First-principles data

Compound, Case, Method, Remark, Bader effective charge of chlorine in the ground state [e], "Final-state Bader charge of Cl, including the core-hole charge [e]", "ΔN_Bader of the adsorbate (core-hole state minus ground state, overestimates charge transfer)"
bare β-Si3N4 (10-10) surface, "Cl atom (bonded to Si of the surface; one of 2 alike) of reacted HfCl4 (split into Cl2Hf (on N and Si) and 2 × Cl (on Si)), surface coverage 0.76 nm⁻²", r2SCAN on r2SCAN+rVV10 geometries, other products may be lower, -0.77, 0.01, 0.20